{"compound": "Pca2_1 Hf₀.₅Zr₀.₅O₂ (011) slab in vacuum (8 cation layers)", "system": "c is the polar axis, cation planes alternate between Hf and Zr, top and bottom surfaces each carry 3 excess O as peroxide per cell (37 Å²)", "method": "r2SCAN+rVV10", "remark": "not checked against measurements", "polar displacement in the film's middle as a share of the bulk's (along the bulk's direction) [%]": 58, "polar displacement of the cations relative to the anions in the film's middle (in-plane magnitude) [Å]": 0.181, "polar displacement of the cations relative to the anions in the film's middle (toward the positive face) [Å]": 0.055}
{"compound": "hafnium oxide (HfO₂)", "space_group": "Pca2₁", "system": "hydrogen in an interstitial position complexed with a scandium-on-hafnium substitution, charge -1, spin 1/2, about C1 symmetry, nucleus: Hf with 7 O at 2.05 to 2.30 Å and 1 H at 2.32 Å, 2.32 Å from the atom with the most spin", "method": "r2SCAN on HSE06 geometries", "remark": "hardly checked against measurements for such a metal; this charge is never the stable one; the electron may be partly the host's own; the orbital term is left out, and may be large; the isotropic part lacks core polarization", "isotropic ¹⁷⁷Hf hyperfine coupling a [MHz]": -16.8, "axial ¹⁷⁷Hf hyperfine coupling b (A∥ = a + 2b) [MHz]": 2.46}